compound & symmetry & case & method & remark & substitution energy [eV] \\
\hline
intermetallic Ru$_2$PtNiAl$_4$ & P4mm & In on the Ru site (In$_\text{Ru}$) (14-fold site), 1-in-8 replacement & PBEsol & - & 1.7 \\
intermetallic CrPd$_6$Zn & Pmmm & Ni on the Pd site (Ni$_\text{Pd}$) (next to 2 Cr, 8 Pd and 2 Zn), 1-in-24 replacement & MACE-MPA-0 (machine-learned potential) & - & 0.3 \\
Cu$_2$ZnSiS$_4$ & Pmn2$_1$ & Pb on the Zn site (Pb$_\text{Zn}$), 1-in-4 replacement & HSE06 & doubtful: it includes the strain energy of another functional's geometry & 1.5 \\
ordered Hg$_{0.2}$Zn$_{0.8}$Te & I$\bar{4}$m2 & S on the Te site (S$_\text{Te}$) (site 1 of 3), 1-in-25 replacement & r2SCAN & - & -0.4 \\